Computed values

Calculations on Tl2SnPbSe3 (Cm) (using the Tl2SnPbS3 cell parameters) with DFT-PBEsol (remark: without LO-TO splitting) yield a highest Γ-point phonon frequency of 171 cm-1.
With rVV10, we obtain for alpha-oxygen (P = 1.5 GPa) (remark: without LO-TO splitting) a highest Γ-point phonon frequency of 1498 cm-1.
With DFT-r2SCAN, we obtain for NbC (niobium monocarbide) (Cmcm) (remark: without LO-TO splitting) a highest Γ-point phonon frequency of 575 cm-1.
With DFT-PBEsol, we obtain for CoNi3Cu2Sn2 (Fmmm) (remark: without LO-TO splitting) a highest Γ-point phonon frequency of 270 cm-1.
Calculations on Pt7Sb (Fm-3m) with PET-OMat-S (machine-learned potential) (remark: without LO-TO splitting) yield a highest Γ-point phonon frequency of 175 cm-1.
Calculations on ε-Au3In (uniaxial [001] strain of -3%, laterally clamped) with DFT-r2SCAN (remark: without LO-TO splitting) yield a highest Γ-point phonon frequency of 162 cm-1.
With DFT-PBEsol, we obtain for B2 LiPd (biaxially strained by +3% in the (111) plane) (remark: without LO-TO splitting) a highest Γ-point phonon frequency of 414 cm-1.
With SevenNet-0 (machine-learned potential), we obtain for YLu2ScO6 (P1) (remark: without LO-TO splitting) a highest Γ-point phonon frequency of 622 cm-1.
With DFT-PBEsol, we obtain for In3AlPAs3 (R3m) (+1.5% uniaxial strain along [1-100]) (remark: without LO-TO splitting) a highest Γ-point phonon frequency of 354 cm-1.
Calculations on KNaSrSn (F-43m) with PET-MAD-S 1.6 (machine-learned potential) (remark: without LO-TO splitting) yield a highest Γ-point phonon frequency of 146 cm-1.
Calculations on Ag3AuSe2 (R32) with DFT-r2SCAN (remark: without LO-TO splitting) yield a highest Γ-point phonon frequency of 234 cm-1.
Calculations on MgYCu2Si2 (P-3m1) with PET-OMat-S (machine-learned potential) (remark: without LO-TO splitting) yield a highest Γ-point phonon frequency of 320 cm-1.
Calculations on Na2InGaH4 (Amm2) with DFT-HSE06 (remark: without LO-TO splitting) yield a highest Γ-point phonon frequency of 1648 cm-1.
With PET-MAD-S 1.6 (machine-learned potential), we obtain for FrInO2 (I-42d) (remark: without LO-TO splitting) a highest Γ-point phonon frequency of 666 cm-1.
With MACE-MPA-0 (machine-learned potential), we obtain for Mn2SiSe4 (Cmmm) (remark: without LO-TO splitting) a highest Γ-point phonon frequency of 314 cm-1.
Calculations on Hf3Si2 (P4/mbm) (ε_biax = -3% in the (110) plane, all other strains zero) with DFT-PBEsol (remark: without LO-TO splitting) yield a highest Γ-point phonon frequency of 478 cm-1.